Calculations on ordered Mg₀.₂Cd₀.₈Se [No. 119] with PBEsol yield a lattice parameter a of 4.293 Å, a unit cell dimension c of 30.16 Å, a mass per unit volume of 5.191 g/cm³, an average nearest-neighbor distance of 2.617 Å and a minimum atomic pair distance r_min of 2.574 Å.
Calculations on S_{Br} in SiPBr [No. 46] (1-in-10 replacement) with PBE+D3(BJ) yield a lattice parameter a of 5.731 Å, a cell parameter along the b axis of 4.911 Å, a unit cell dimension c of 11.14 Å, a mean dopant–neighbour distance over the 2 closest atoms of 2.165 Å and a change in cell volume per atom of -1.038 %.
With PBE, we obtain for ordered In₀.₅Al₀.₅Sb [No. 160] a lattice parameter a of 4.543 Å and a unit cell dimension c of 22.26 Å.
With PBEsol, we obtain for CaHgSb [No. 189] a lattice parameter a of 7.971 Å, a unit cell dimension c of 4.421 Å, a mass per unit volume of 7.423 g/cm³, an average nearest-neighbor distance of 3.077 Å and a minimum atomic pair distance r_min of 3.009 Å.
Calculations on ordered Hf₀.₇₅Ti₀.₂₅C [No. 166] with PBE yield a lattice parameter a of 3.243 Å and a unit cell dimension c of 31.65 Å.
With PBEsol, we obtain for S substituting for P in ZrRuP [Pnma] (1 in 8) a lattice parameter a of 6.408 Å, a cell parameter along the b axis of 3.839 Å, a unit cell dimension c of 7.279 Å, a mean dopant–neighbour distance over the 9 closest atoms of 2.591 Å and a change in cell volume per atom of -0.306 %.
With PBE+D3(BJ), we obtain for Cl_{Te} (site 2 of 4) in Sb₂SeTe₂ [No. 1] (1-in-12 replacement) a lattice parameter a of 4.172 Å, a cell parameter along the b axis of 7.335 Å, a unit cell dimension c of 10.06 Å, a mean dopant–neighbour distance over the 6 closest atoms of 3.119 Å and a change in cell volume per atom of -0.221 %.
Calculations on Te_{P} (site 3 of 5) in GaB₄P₅ [No. 8] (1-in-15 replacement) with PBE yield a lattice parameter a of 11.24 Å, a cell parameter along the b axis of 3.355 Å, a unit cell dimension c of 8.311 Å, a mean dopant–neighbour distance over the 4 closest atoms of 2.282 Å and a change in cell volume per atom of 3.081 %.
With PBE, we obtain for Cu_{Pd} in PtPdSi [No. 216] (1-in-8 replacement) a lattice parameter a of 5.723 Å, a mean dopant–neighbour distance over the 4 closest atoms of 2.477 Å and a change in cell volume per atom of -0.399 %.
With PBE, we obtain for Zr_{Y} in LaYTa₂O₈ [No. 5] (1-in-4 replacement) a lattice parameter a of 7.118 Å, a cell parameter along the b axis of 11.26 Å, a unit cell dimension c of 5.135 Å, a mean dopant–neighbour distance over the 8 closest atoms of 2.330 Å and a change in cell volume per atom of -1.138 %.
Calculations on Si_{Ga} in In₂GaAlSb₄ [No. 25] (1-in-4 replacement) with PBEsol yield a lattice parameter a of 4.481 Å, a cell parameter along the b axis of 8.964 Å, a unit cell dimension c of 6.350 Å, a mean dopant–neighbour distance over the 4 closest atoms of 2.642 Å and a change in cell volume per atom of 0.808 %.
With PBE, we obtain for Zr₂GeSiO₈ [No. 82] a lattice parameter a of 4.844 Å and a unit cell dimension c of 10.66 Å.
With PBEsol, we obtain for Sr_{Rb} in RbCsPtI₆ [No. 216] (1-in-4 replacement) a lattice parameter a of 11.14 Å and a change in cell volume per atom of -2.182 %.
Calculations on N_{O} (next to 2 Hf and 1 Sn) in HfSnO₄ [No. 65] (biaxial ε_∥ = -0.8% on (010) ≡ {110}_tet, 25% N) with PBEsol yield a lattice parameter a of 6.720 Å, a cell parameter along the b axis of 6.872 Å, a unit cell dimension c of 3.169 Å, a mean dopant–neighbour distance over the 3 closest atoms of 2.088 Å and a change in cell volume per atom of 0.435 %.
With PBEsol, we obtain for a (0001) film of Cu (about 14 Å thick) a lattice parameter a of 2.524 Å, an average nearest-neighbor distance of 2.510 Å and a thickness t measured between outermost atomic centres of 12.29 Å.
Calculations on Cu_{Zn} in CdZnTi₂O₆ [No. 146] (1-in-4 replacement) with PBEsol yield a lattice parameter a of 5.159 Å, a unit cell dimension c of 14.24 Å, a mean dopant–neighbour distance over the 6 closest atoms of 2.114 Å and a change in cell volume per atom of -0.289 %.
Calculations on Mo2S3Se [Cm] with PBE+D3(BJ) yield a lattice parameter a of 25.14 Å, a cell parameter along the b axis of 3.180 Å, a unit cell dimension c of 5.503 Å and a conventional unit-cell parameter β of 102.6 °.
Calculations on Nb_{Ta} in Ta₂O₅ (tantalum pentoxide) [No. 55] (1-in-8 replacement) with PBEsol yield a lattice parameter a of 5.690 Å, a cell parameter along the b axis of 11.99 Å, a unit cell dimension c of 3.569 Å, a mean dopant–neighbour distance over the 5 closest atoms of 1.921 Å and a change in cell volume per atom of -0.049 %.
Calculations on NbWS₃Se [No. 156] with PBE+D3(BJ) yield a lattice parameter a of 3.252 Å and a unit cell dimension c of 12.22 Å.
With PBE, we obtain for Sn_{Al} in Pt₂CuAl [No. 123] (25% Sn-doped) a lattice parameter a of 4.007 Å, a unit cell dimension c of 3.630 Å, a mean dopant–neighbour distance over the 12 closest atoms of 2.792 Å and a change in cell volume per atom of 3.342 %.
Calculations on In_{Cd} (next to 6 Se) in ordered CdSe₀.₇₅S₀.₂₅ [No. 221] (12.5% In-doped) with r2SCAN yield a lattice parameter a of 5.649 Å, a mean dopant–neighbour distance over the 6 closest atoms of 2.810 Å and a change in cell volume per atom of 0.647 %.
With PBE, we obtain for Ge_{B} in InBP₂ [No. 115] (1-in-8 replacement) a lattice parameter a of 3.675 Å, a unit cell dimension c of 5.579 Å, a mean dopant–neighbour distance over the 4 closest atoms of 2.503 Å and a change in cell volume per atom of 4.244 %.
Calculations on ordered GaTe₀.₂₅Se₀.₇₅ [No. 156] with PBE+D3(BJ) yield a lattice parameter a of 3.856 Å and a unit cell dimension c of 16.08 Å.
With PBEsol, we obtain for Ni_{Co} in Co₂Pd [No. 71] (25% Ni-doped) a lattice parameter a of 2.606 Å, a cell parameter along the b axis of 3.475 Å, a unit cell dimension c of 7.937 Å, a mean dopant–neighbour distance over the 12 closest atoms of 2.564 Å and a change in cell volume per atom of -0.021 %.